Calculated properties

PBEsol predicts that BaNi₃Cu₂ [P6/mmm, #191] (remark: doubtful: two programs disagree under PBEsol) has a bulk resistivity × MFP, c direction of 21.00 10⁻¹⁶ Ω m².

PET-OMat-S (machine-learned potential) predicts that Sc2AgAl [P4/mmm] has a K0 of 77 GPa.

HSE06 predicts that YAuOSe [P4/nmm, #129] has an E_f of -1.98 eV per atom.

MACE-MPA-0 (machine-learned potential) predicts that W2IrCu [I4/mmm] has a Hill shear modulus of 107.8 GPa, an E_Hill of 291.6 GPa, an elastic constant C11 of 403.6 GPa, an elastic constant C12 of 301.7 GPa, an elastic constant C13 of 267.5 GPa and an elastic constant C33 of 499.9 GPa.

HISS gives Cu₂HgSiS₄ [I-42m, #121] an electron effective mass of 0.24 m_0.

MACE-MPA-0 (machine-learned potential) predicts that Li₅NBr₂ [Immm, #71] (at a pressure of 12 GPa) has a cell volume per atom of 13.1 Å3/atom.

PET-OMat-S (machine-learned potential) gives ZnSnSbBi [R3m] a Hill shear modulus of 14.49 GPa, an E_Hill of 38.28 GPa, an elastic constant C11 of 61.46 GPa, an elastic constant C12 of 32.15 GPa, an elastic constant C13 of 18.77 GPa and an elastic constant C33 of 60.06 GPa.

LDA+U gives Mg₂CdZnTe₄ [P-4m2, #115] a total (electronic + ionic) dielectric constant of 9.5.

PBEsol+DMFT predicts that MnCo2Ge [Fm-3m] (+1.6% uniaxial strain along [111]) has a largest long-lived d-shell local moment in the paramagnetic state of 3.423 μB and a max. instantaneous d moment of 3.599 μB.

Hartree-Fock+SOC gives Ga₇P₄Sb₃ [R3m, #160] a calculated Eg of 5.09 eV.

PET-MAD-S 1.6 (machine-learned potential) gives MgPb4S5 [Immm] a Hill shear modulus of 20.33 GPa, an E_Hill of 54.48 GPa, a Poisson's ratio νH in the Hill approximation of 0.340, an isotropic aggregate VP of 3.531 km/s, a transverse elastic wave velocity in the polycrystal of 1.740 km/s and a Debye temperature ΘD from the average sound velocity of 198.8 K.

revTPSS predicts that SrCuCl₄ [I4/mcm, #140] (remark: not the ground state) has a max. atomic spin moment ms of 0.528 μB.

HSE06 predicts that InAl₂GaBAs₅ [Cm, #8] ((001)-plane biaxial strain: +3%) has a calculated lowest direct band-gap energy E_dir of 1.252 eV, an energy relative to the unstrained structure of 15.99 meV per atom and a direction-averaged in-plane stress σip (positive for tension) of 3.788 GPa.

PBEsol predicts that Ca₄PbTe₅ [I4/mmm, #139] (at a pressure of 1 GPa) has a frequency of the lowest Γ-point optical mode (negative values denote imaginary frequencies) of 26.55 1/cm.

PET-OMat-S (machine-learned potential) gives NiAg₈ [I4/mmm, #139] a frequency of the lowest Γ-point optical mode (negative values denote imaginary frequencies) of 78.48 1/cm.

Stillinger-Weber (force field) gives Zn₂Cd₂SeS₂Te [Cm, #8] a K0 of 68 GPa.

r2SCAN gives SrYZn [P4/nmm] a bulk resistivity × MFP, c direction of 55.64 10⁻¹⁶ Ω m².

HSE06+D3(BJ) gives In₄BiSb₃ [I4mm, #107] a frequency of the lowest Γ-point optical mode (negative values denote imaginary frequencies) of 38.75 1/cm.

r2SCAN gives Sc₃Sb₂Se [Immm, #71] (-3.6% uniaxial strain parallel to [100]) a unit cell dimension a of 3.903 angstrom, a lattice parameter b of 5.786 angstrom, a lattice parameter c of 12.42 angstrom, a density ρ of 5.415 g/cm3, an average nearest-neighbor distance of 2.821 angstrom and a shortest center-to-vertex distance in the Se coordination polyhedron of 2.771 angstrom.

MACE-MPA-0 (machine-learned potential) gives AgZnScSe₃ [Cm, #8] (fixed AgZnGaSe₃ cell) a frequency of the lowest Γ-point optical mode (negative values denote imaginary frequencies) of 26.17 1/cm.

r2SCAN gives VFeF6 [R-3] (+1% biaxial strain in the (0001) plane) a net magnetic moment μ of 0.38 μ_B/atom.

PBEsol predicts that TaMo3CN3 [P3m1] has an E_f of -0.25 eV per atom.

r2SCAN predicts that Ti₃N₄ [C2/m, #12] has an electron effective mass of 0.64 m_0.

r2SCAN gives Al₄CN₂O [I-42m, #121] (at a pressure of 12 GPa) a calculated lowest direct band-gap energy E_dir of 3.034 eV.